crystal & case & theory & remark & result \\
\hline
initially clean, siloxane-terminated α-quartz SiO2(0001) with 3.5 O/nm² replaced by Cl (2 Cl per O) & reaction O(surface) + 2 HCl(g) → 2 Cl(surface) + H2O(g), 1.44 nm² cell & (RPA+rSE)@PBEsol//r2SCAN+rVV10 & not checked against measurements; a rebuilt layer, which a real surface needn't reach & coverage-averaged reaction energy, 0 → this coverage -0.33 eV \\
Ge(111) with one H on every top Ge atom after H→Cl exchange of 0.8 per nm² & reaction H(surface) + 1/2 Cl2(g) → Cl(surface) + 1/2 H2(g), 1.25 nm² cell & r2SCAN+rVV10 & this method missed its lab check on metals & coverage-averaged reaction energy, 0 → this coverage -1.71 eV \\
Cl/4H-SiC(11-20) at 3.7 Cl per nm², starting from the bare surface & reaction 1/2 Cl2(g) → Cl(surface), 1.07 nm² cell & rev-vdW-DF2//r2SCAN+rVV10 & r2SCAN+rVV10 missed its lab check on metals & coverage-averaged reaction energy, 0 → this coverage -2.16 eV; mean energy change of the reaction on going from 1.9 nm⁻² to this coverage -2.14 eV \\
clean SrO-terminated tetragonal SrTiO3(001) surface after substitution of 2.5 O nm⁻² by 2 Cl each & reaction O(surface) + Cl2(g) → 2 Cl(surface) + 1/2 O2(g), 1.21 nm² cell & r2SCAN+rVV10 & not checked against measurements; a rebuilt layer, which a real surface needn't reach & coverage-averaged reaction energy, 0 → this coverage -2.56 eV \\